* gaseous MoOCl(OEt), name: chloro(ethoxo)oxomolybdenum: ωB97X-D3(BJ) shortest Mo-O distance (center to ligand) 1.655 Å, longest Mo-O distance (center to ligand) 1.868 Å, Mo-Cl distance 2.289 Å, smallest Cl-Mo-O angle 115 degrees, largest Cl-Mo-O angle 117 degrees, O-Mo-O angle 128 degrees
* gaseous MoO(OEt), name: ethoxooxomolybdenum: ωB97X-D3(BJ) shortest Mo-O distance (center to ligand) 1.675 Å, longest Mo-O distance (center to ligand) 1.877 Å, O-Mo-O angle 140 degrees
* gaseous MoOCl(OEt)⁻, doublet, anion of: chloro(ethoxo)oxomolybdenum: ωB97X-D3(BJ) shortest Mo-O distance (center to ligand) 1.677 Å, longest Mo-O distance (center to ligand) 1.941 Å, Mo-Cl distance 2.352 Å, smallest Cl-Mo-O angle 118 degrees, largest Cl-Mo-O angle 119 degrees, O-Mo-O angle 123 degrees
* gaseous MoO(OMe)2⁺, doublet, cation of: dimethoxooxomolybdenum: ωB97X-D3(BJ) shortest Mo-O distance (center to ligand) 1.641 Å, longest Mo-O distance (center to ligand) 1.785 Å, smallest O-Mo-O angle 114 degrees, largest O-Mo-O angle 120 degrees
* gaseous MoO2(OH)⁺, singlet, cation of: hydroxodioxomolybdenum: ωB97X-D3(BJ) shortest Mo-O distance (center to ligand) 1.641 Å, longest Mo-O distance (center to ligand) 1.811 Å, smallest O-Mo-O angle 106 degrees, largest O-Mo-O angle 112 degrees